First-principles data

With DFT-HSE06, we obtain for interstitial Cu in HfZrO4 (P21) (an ordered alloy) a Cu–O nearest-neighbour bond length for charge +3 of 1.79 Å, a Cu–O nearest-neighbour bond length for charge +2 of 1.85 Å, a Cu–O nearest-neighbour bond length for charge +1 of 1.88 Å and a Cu–O nearest-neighbour bond length for charge -1 of 1.99 Å.
With DD-RSH-CAM, we obtain for Cu substituting for Ti (Cu<sub>Ti</sub>) in PZT 50/50 (R3m, no. 160) a Cu–O nearest-neighbour bond length for charge +1 of 1.98 Å, a copper displacement from the lattice site in the +1 charge state of 0.17 Å, a Cu–O nearest-neighbour bond length for charge -2 of 1.99 Å, a copper displacement from the lattice site in the -2 charge state of 0.07 Å, a Cu–O nearest-neighbour bond length for charge -3 of 1.86 Å and a copper displacement from the lattice site in the -3 charge state of 0.86 Å.
With DD-RSH-CAM, we obtain for Cu substituting for Hf (Cu<sub>Hf</sub>) in o-hafnium oxide (Pca2<sub>1</sub>, no. 29) a Cu–O nearest-neighbour bond length for charge +4 of 1.77 Å, a copper displacement from the lattice site in the +4 charge state of 1.08 Å, a Cu–O nearest-neighbour bond length for charge +3 of 1.85 Å, a copper displacement from the lattice site in the +3 charge state of 0.97 Å, a Cu–O nearest-neighbour bond length for charge +1 of 1.87 Å and a copper displacement from the lattice site in the +1 charge state of 0.46 Å.